DFT results

With r²SCAN + spin-orbit coupling, we obtain for monoclinic InCuTeS in Cc (remark: The undoped crystal's own electrons and holes change the coefficient by 10 μV/K or more up to 10¹⁸ per cm³ at 600 K and up to 10¹⁹ at 900 K, and the second set's often at heavier doping and lower temperature too. Those values, of which some even have their sign reversed, hang on the gap, and on giving electrons and holes the same relaxation time. r2SCAN usually makes a gap too narrow. HSE06 gives these bands a gap of 1.00 eV) a undoped conductivity over relaxation time (300 K) of 0.00032 ×10¹⁸ per Ω m s, a undoped conductivity over relaxation time (600 K) of 0.059 ×10¹⁸ per Ω m s and a undoped conductivity over relaxation time (900 K) of 0.42 ×10¹⁸ per Ω m s. With r²SCAN + spin-orbit coupling, we obtain for Bi3AsS6 in Cmc21 (remark: The undoped crystal's own electrons and holes change the coefficient by 10 μV/K or more up to 10¹⁸ per cm³ at 900 K, and the second set's often at heavier doping and lower temperature too. Those values hang on the gap, and on giving electrons and holes the same relaxation time. r2SCAN usually makes a gap too narrow. HSE06 gives these bands a gap of 1.38 eV) a undoped conductivity over relaxation time (a, 600 K) of 0.00027 ×10¹⁸ per Ω m s, a undoped conductivity over relaxation time (a, 900 K) of 0.014 ×10¹⁸ per Ω m s, a undoped conductivity over relaxation time (b, 600 K) of 0.00043 ×10¹⁸ per Ω m s, a undoped conductivity over relaxation time (b, 900 K) of 0.021 ×10¹⁸ per Ω m s, a undoped conductivity over relaxation time (c, 600 K) of 0.00049 ×10¹⁸ per Ω m s and a undoped conductivity over relaxation time (c, 900 K) of 0.024 ×10¹⁸ per Ω m s.